Calculated properties

compound	method	shortest interatomic distance across the interface [Å]	dipole-induced potential shift at the interface [eV]
SrTiO3(100)/Ge(100)	r²SCAN+rVV10	1.99	-0.670
TiC(100)/MgF2(100)	r²SCAN+rVV10	2.10	-0.899
Ta(110)/InGa3N4(010) [wurtzite (11-20)]	r²SCAN+rVV10	1.97	0.684
LiGa(111)/Zn2SiO4(21-31)	r²SCAN+rVV10	1.80	-1.56